First-principles data

Within r2SCAN+rVV10, Zr at the vanadium position (site 1 of 2) in indium vanadate-I (site fraction 1/4) (remark: doubtful) is found to have a calculated width of the largest electronic gap close to EF of 2.268 eV.
Within DFT-r2SCAN, a neutral vacancy on the Fe sublattice (next to 4 Fe and 4 Mn) in MnFe2Al in F-43m (32-site supercell) (remark: doubtful: the cell may not be fully relaxed) is found to have a total magnetization of the cell of 25.2 Bohr magnetons.
Within HSE06+D3(BJ), a neutral vacancy on the Au sublattice (site 1 of 2) in AuGaTe2 in P1 (32-site supercell) is found to have a calculated width of the largest electronic gap close to EF of 0.484 eV and a calculated HOMO-LUMO gap of 0.000 eV.
Within SevenNet-l3i5 (machine-learned potential), Ni4Pt4Cu in I4/mmm is found to have a stiffness matrix element C44 of 75.70 GPa, a maximum zone-centre phonon frequency ω_max of the modelled cell of 224.1 cm-1, a mixing energy relative to Ni8Cu and Pt8Cu in the I4/mmm structure of -58.21 meV per atom, a Hill-averaged Poisson ratio of 0.378, a longitudinal sound velocity vl (polycrystalline) of 4.246 km s⁻¹ and a polycrystalline shear wave velocity of 1.882 km s⁻¹.
Neutral Ca on the La site (site 1 of 4) in CaLa9Y2 in P4/mmm (24-site supercell, all Δμ = 0 relative to the elemental phases) was studied in DFT-PBEsol, where its defect formation energy equals 0.01 eV.
Within DFT-HSE06, a neutral Cd vacancy in MgCdSTe in Pmm2 (32-atom cell, from the pure elements) is found to have a defect formation energy of 2.94 eV.
Within DFT-r2SCAN, PrCd2 in P6/mmm (remark: doubtful: it relaxed to a cell whose proportions differ from the given one's by over 8%) is found to have a total magnetic moment per atom of 0.93 μB per atom.
A (001) film of Pt3AgCu8 (about 13 Å thick ({111} on the underlying cubic axes), with Co for the outermost Cu) was studied in DFT-r2SCAN (remark: doubtful: the cells may differ in a second way, such as a distortion that only some of them made, so their differences needn't come from the stated change), where its density of states within about 0.2 eV of the Fermi energy equals 0.512 states/eV per atom.